* amorphous InGaZnO4 (cooled at 3 K/ps), Ga atom (neighbours O at 1.83, 1.86 and 1.86 Å; H at 1.61 Å; nearest metal Zn at 2.85 Å; 1.61 Å from the defect) at an O vacancy holding one H (charge -1; as H on metal; the missing O was bonded to 1 Ga and 2 Zn; nearest metals Ga at 1.8 Å, Zn at 2.0 Å, Zn at 2.7 Å, Ga at 3.0 Å and Ga at 3.3 Å): LAK on r²SCAN geometries (remark: such values missed their lab check; a learned potential made the glass; metals trap two of the electrons, and in HSE06 such forms are almost never as stable as charge +1; includes a lasting rearrangement of the glass) quadrupole coupling C_Q of ⁷¹Ga 12.2 MHz, field-gradient asymmetry η 0.20
* amorphous form of Ga2O3, Ga atom (bonded to 5 O at 1.81 to 2.10 Å), sample 3, generated by quenching, no defect introduced: LAK on r²SCAN geometries (remark: such values missed their lab check; a learned potential made the glass) quadrupole coupling C_Q of ⁷¹Ga -17.2 MHz